First-principles data

1. niobium diboride (NbB2), (11-20)-oriented film, about 9 Å thick: DFT-PBEsol mean density of states in a window of roughly ±0.2 eV centred on E_F 0.315 states/eV per atom
2. TiWC (space group P3m1), (11-20) surface, 7.5 Å film: DFT (LDA) mean density of states in a window of roughly ±0.2 eV centred on E_F 0.805 states/eV per atom
3. rock-salt hafnium(III) nitride (space group Fm-3m), (001) surface, 9.0 Å film: BLYP mean density of states in a window of roughly ±0.2 eV centred on E_F 0.425 states/eV per atom
4. Al2Ti (space group Fm-3m), (111) surface, 10.7 Å film: vdW-DF-cx (remark: doubtful: the cells may differ in a second way, such as a distortion that only some of them made, so their differences needn't come from the stated change) mean density of states in a window of roughly ±0.2 eV centred on E_F 1.065 states/eV per atom
5. IrO2 (space group P42/mnm), (100) surface, 4.5 Å film: DFT-PBE mean density of states in a window of roughly ±0.2 eV centred on E_F 0.923 states/eV per atom
6. HfVS4 (space group C2/m), 2D slab, 1 layer: PBE+D3(BJ) (remark: doubtful: the k-mesh, or the interpolation on it, may be too coarse) mean density of states in a window of roughly ±0.2 eV centred on E_F 0.459 states/eV per atom
7. NiAg2Al3 (space group P4/mmm), (110) surface, 8.4 Å film: DFT (LDA) mean density of states in a window of roughly ±0.2 eV centred on E_F 0.371 states/eV per atom
8. SnGeSb2 (space group I-42d), (110) surface, 8.6 Å film: DFT-PBEsol mean density of states in a window of roughly ±0.2 eV centred on E_F 0.455 states/eV per atom
9. titanium(III) nitride (TiN), (110)-oriented film, about 8 Å thick, with Zr for the outermost Ti: WC mean density of states in a window of roughly ±0.2 eV centred on E_F 0.555 states/eV per atom
10. LaIrSi3 (space group I4mm), (100) surface, 6.4 Å film: DFT-PBEsol mean density of states in a window of roughly ±0.2 eV centred on E_F 0.405 states/eV per atom
11. W2HfMoS4Se4 (space group Pm), 2D slab, 1 layer: r2SCAN+rVV10 mean density of states in a window of roughly ±0.2 eV centred on E_F 0.382 states/eV per atom
12. Ti2CN (space group C2/m): DFT-PBE mean density of states in a window of roughly ±0.2 eV centred on E_F 0.318 states/eV per atom
13. C49 TiSi2 (space group Cmcm): DFT-PBEsol mean density of states in a window of roughly ±0.2 eV centred on E_F 0.269 states/eV per atom
14. ScZn3 (space group P6_3/mmc): DFT-PBE mean density of states in a window of roughly ±0.2 eV centred on E_F 0.470 states/eV per atom
15. Mg2ZnPd (space group Fm-3m), (110) surface, 4.6 Å film: DFT-r2SCAN mean density of states in a window of roughly ±0.2 eV centred on E_F 0.524 states/eV per atom
16. TaW2CN2 (space group Amm2), (010) surface, 13.2 Å film: r2SCAN+rVV10 mean density of states in a window of roughly ±0.2 eV centred on E_F 0.254 states/eV per atom
17. NbMoN2 (space group P-6m2): DFT-PBE mean density of states in a window of roughly ±0.2 eV centred on E_F 0.446 states/eV per atom
18. fcc thorium, (110) surface, 5.3 Å film: DFT-PBEsol mean density of states in a window of roughly ±0.2 eV centred on E_F 2.034 states/eV per atom
19. Hf2Ni3Si4 (space group Cmce), (110) surface, 9.6 Å film: DFT-r2SCAN mean density of states in a window of roughly ±0.2 eV centred on E_F 0.401 states/eV per atom
20. Fe2CoCu (space group Pmmm): DFT (LDA) mean density of states in a window of roughly ±0.2 eV centred on E_F 1.016 states/eV per atom, mean magnitude of the group velocity on the Fermi surface 2.659 10⁵ m/s, spin polarization near E_F -40.49 %, maximum site-projected spin moment 2.456 Bohr magnetons
21. BaNiS2 (space group P4/nmm): DFT-r2SCAN mean density of states in a window of roughly ±0.2 eV centred on E_F 0.403 states/eV per atom
22. L12 NbRu3, (111) surface, 6.7 Å film: DFT-PBEsol mean density of states in a window of roughly ±0.2 eV centred on E_F 1.325 states/eV per atom
23. BaSr (space group Cmmm), (010) surface, 16.8 Å film: revPBE+D3(BJ) mean density of states in a window of roughly ±0.2 eV centred on E_F 1.161 states/eV per atom
24. body-centered cubic molybdenum, (111) surface, 5.4 Å film: DFT-PBEsol mean density of states in a window of roughly ±0.2 eV centred on E_F 1.263 states/eV per atom